Calculated properties

Calculations on MnRhS4 (P21/c) with r²SCAN yield a theoretical energy gap of 0.0 eV.